[Boltzmann transport at a constant relaxation time (r2SCAN's bands fitted to HSE06's, with spin-orbit coupling)] cubic ordered Mg0.75Zn0.25Se [P-43m], temperature: 900, bands: hse06, doping: 19: CRTA Seebeck coefficient α at nh = 10¹⁹ cm⁻³ and T = 900 K = 539 uV/K, hole conductivity effective mass at 900 K and a carrier concentration of 10¹⁹ cm⁻³ = 1.35 m_0, Fermi surface complexity factor at a hole concentration of 10¹⁹ cm⁻³ and 900 K = 2.1, p-type PF_max (900 K, τ = 10 fs) = 54.6 μW/(cm K²), peak thermoelectric power factor (PF) for holes along the most favourable axis at 900 K with a constant relaxation time of 10 fs = 54.6 μW/(cm K²), best-to-worst-axis S²σ ratio at 900 K, at the hole concentration that maximizes the best-axis S²σ = 1.0
[Boltzmann transport at a constant relaxation time (r2SCAN's bands fitted to HSE06's, with spin-orbit coupling)] monoclinic Sn2Cd2AsP3 [C2], temperature: 900, bands: hse06, doping: 19: CRTA Seebeck coefficient α at nh = 10¹⁹ cm⁻³ and T = 900 K = 460 uV/K, hole conductivity effective mass at 900 K and a carrier concentration of 10¹⁹ cm⁻³ = 0.56 m_0, Fermi surface complexity factor at a hole concentration of 10¹⁹ cm⁻³ and 900 K = 3.1, p-type PF_max (900 K, τ = 10 fs) = 62.9 μW/(cm K²), peak thermoelectric power factor (PF) for holes along the most favourable axis at 900 K with a constant relaxation time of 10 fs = 66.6 μW/(cm K²), best-to-worst-axis S²σ ratio at 900 K, at the hole concentration that maximizes the best-axis S²σ = 1.1